Calculated properties

Sn2Ge2Se2STe in Pm was studied in DFT (LDA) (remark: doubtful: it includes the strain energy of another functional's geometry), where its excess enthalpy over a mechanical mixture of Pm Sn2Ge2Se3Te and Pm Sn2Ge2S3Te equals 0.105 meV/atom.